Calculations on Sc2Au3P4 [P4/mmm] with r2SCAN+rVV10 yield a net magnetic moment μ of 0.0 Bohr magnetons per atom.

Calculations on HfTi₃O₅ [P1] with r2SCAN+U yield a ρ of 6.58 g cm⁻³ and a ΔE vs. competing phases of 142 meV/atom.

With r2SCAN, we obtain for Mn2CuZn [P4mm] a shear modulus of 43 GPa and a Young's modulus of 113 GPa.

With r2SCAN+U, we obtain for MnSi₂B₂O₈ [P321] a ρ of 3.30 g cm⁻³ and a ΔE vs. competing phases of 42 meV/atom.